First-principles data

formula & system & functional & remark & result \\
\hline
•N≡Ga3 dangling bond with an added H, near the interface of Si3N4 on GaN(1-100) & 1.1 Å into the GaN from interface 2 & HSE06 hybrid DFT & one site in one model; a lower structure may be missing; not checked against measurements & binding energy (positive if bound) relative to a free H atom (charge 0 before and after) 4.70 eV; binding energy (positive if bound) relative to a free H atom (Fermi level at the VBM of GaN) 4.70 eV; binding energy (positive if bound) relative to a free H atom (Fermi level at mid-gap of GaN) 4.65 eV; binding energy (positive if bound) relative to a free H atom (Fermi level at the CBM of GaN) 3.05 eV \\
substitutional B on the C site with added H near the SiO2/4H-SiC{0001} interface & 3.8 Å into the 4H-SiC from interface 1, the Si face, (0001), of 4H-SiC against SiO2 & r2SCAN meta-GGA & one site in one model; the passivant doesn't stay bonded at the defect; not checked against measurements & binding energy (positive if bound) relative to a free H atom (Fermi level at the CBM of 4H-SiC) 0.75 eV \\